Calculated properties

formula	space group	system	method	remark	formation energy per step-edge period [meV]	step line energy [meV/Å]
Ni	Fm-3m	A step (close-packed, with a square microfacet) on the (111) surface, unreconstructed, one layer high, from the vicinal (112) surface with terraces 5.7 Å wide	r2SCAN+rVV10 on rescaled PBEsol geometries	this method missed its lab check	475	193.5